r2SCAN gives BaVTeO<sub>6</sub> (P-31c) an O c-axis RMS displacement at 298 K of 0.100 Å and a u<sub>rms</sub> of O perpendicular to c at 298 K of 0.097 Å.
r2SCAN gives Ba<sub>2</sub>MgReN<sub>4</sub> (P2<sub>1</sub>/m) a r.m.s. amplitude of vibration of rhenium parallel to the a axis at 298 K of 0.063 Å, an rms displacement u<sub>rms</sub> of Re along [010] at T = 298 K of 0.059 Å, a Re c-axis RMS displacement at 298 K of 0.065 Å, a r.m.s. amplitude of vibration of nitrogen parallel to the a axis at 298 K of 0.093 Å, an rms displacement u<sub>rms</sub> of N along [010] at T = 298 K of 0.095 Å and a N c-axis RMS displacement at 298 K of 0.089 Å.